Simulation summary

Crystal & Space group & Functional & Remark & Formation enthalpy [eV per atom] \\
\hline
AgSbH$_6$ & #225 & r2SCAN & - & 0.4 \\
stannite Cu2CdGeSe4 & I-42m & HSE06 & doubtful: it includes the strain energy of another functional's geometry & -0.5 \\
Sn$_8$C$_4$AsPSe$_2$ & #44 & r2SCAN & - & 0.6 \\
Al$_3$Au$_2$PtZr$_2$Hf & #38 & PET-OMAD-S (machine-learned potential) & - & -0.8 \\
intermetallic Ca$_2$Au$_4$AgGa$_3$ & #115 & r2SCAN & - & -0.5 \\
intermetallic VMo$_4$Sn & #65 & AM05 & doubtful: it includes the strain energy of another functional's geometry & 0.1 \\
hafnium nitride Hf$_3$N & #182 & HSE06 & doubtful: it includes the strain energy of another functional's geometry & -1.0 \\
ordered Ba$_{0.5}$Ca$_{0.5}$Al$_2$O$_4$ & #6 & BLYP & doubtful: it includes the strain energy of another functional's geometry & -3.2 \\